crystal	case	theory	remark	hafnium-177 hyperfine interaction tensor eigenvalue closest to zero [MHz]	intermediate-magnitude principal value of the ¹⁷⁷Hf hyperfine tensor [MHz]	principal component of A(¹⁷⁷Hf) with the largest absolute value [MHz]
monoclinic hafnium dioxide	defect pair of an Al-for-Hf substitution and a H interstitial defect, charge +1, spin 1/2, about C1 symmetry, nucleus: Hf with 7 O at 2.01 to 2.29 Å, 2.13 Å from the atom with the most spin	HSE06	a lower, rearranged state exists; the isotropic part lacks core polarization	-19.9	-21.2	-22.7